{"compound": "ordered Cd0.75Zn0.25Se0.5Te0.5", "space_group": "P3m1", "system": "Ga incorporated on the Zn sublattice, sublattice concentration 1/4", "method": "revPBE", "remark": "doubtful: the moment doesn't fit the electron count, so bands are partly filled on this k-mesh", "total spin magnetic moment of the cell [μ_B]": 0.561, "maximum spin magnetic moment on a single atom [μ_B]": 0.118}
{"compound": "Ti4FeCo3", "space_group": "Im-3m", "method": "DFT (PBE)", "net spin moment [μ_B/atom]": 0.34}
{"compound": "ferroelectric LiNbO3", "space_group": "R3c", "method": "DFT (PBE)", "maximum zone-centre vibrational frequency of the computational cell [cm-1]": 858.6}
{"compound": "ordered MoSSe0.5Te0.5", "system": "isolated sheet", "method": "DFT (LDA)", "remark": "doubtful", "IP [eV]": 5.02}
{"compound": "Heusler Ru2FeSi (110)", "system": "4.2 Å thin film", "method": "DFT (PBEsol)", "E_surf [J m⁻²]": 2.76}
{"compound": "ordered AgCuZn0.5Cd0.5", "space_group": "Imm2", "method": "WC", "computed band gap [eV]": 0.00}
{"compound": "V2RhCoGe2 (100)", "space_group": "Pmn21", "system": "3.7 Å thin film", "method": "DFT (PBE)", "vacuum work function [eV]": 4.41}
{"compound": "SnGe", "space_group": "P63/mmc", "system": "(11-20) surface, 6.2 Å film", "method": "PET-OMAD-S (machine-learned potential)", "E_surf [J m⁻²]": 0.62}
{"compound": "Ni4AuCuSn2", "space_group": "R-3m", "method": "r²SCAN+rVV10", "formation energy per atom [eV atom⁻¹]": -0.09}
{"compound": "ZrSn2S6", "space_group": "C2/m", "system": "sheet, 1 layer", "method": "HSE06@PBE", "conduction band minimum below the vacuum level [eV]": 5.30}
{"compound": "CuAu-type NiPt (110)", "system": "9.5 Å thin film", "method": "DFT (PBEsol)", "near-Fermi-level density of states (DOS, window half-width ≈ 0.2 eV) [states/eV per atom]": 1.610, "electron spin polarization in an energy window around EF [%]": -48.13, "maximum spin magnetic moment on a single atom [μ_B]": 0.749}
{"compound": "NbWMo2S8", "space_group": "Pm", "system": "isolated sheet, 1 layer thick", "method": "RPBE", "computed band gap [eV]": 0.00}
{"compound": "Hf2SSe2Te", "space_group": "P3m1", "system": "neutral Se vacancy (site 1 of 2), 24-atom cell, from the pure elements", "method": "PBE+D3(BJ)", "formation energy E_f [eV]": 3.99}
{"compound": "AlN (110)", "space_group": "Fm-3m", "system": "4.3 Å thin film", "method": "DFT (PBE)", "vacuum work function [eV]": 4.37, "observed": "AlN (P63mc): work function = 4.7 eV"}
{"compound": "ordered CdS0.75Se0.25", "space_group": "P3m1", "method": "DFT (PBEsol)", "electron effective mass m* [m0]": 0.09}
{"compound": "BaSrSnTiO6", "space_group": "Pmmm", "method": "MACE-MPA-0 (machine-learned potential)", "remark": "doubtful: the cell and its end members may not have kept one structure", "ΔE_mix vs. P4/mmm Ba2SnTiO6 and P4/mmm Sr2SnTiO6 [meV atom⁻¹]": 2.776}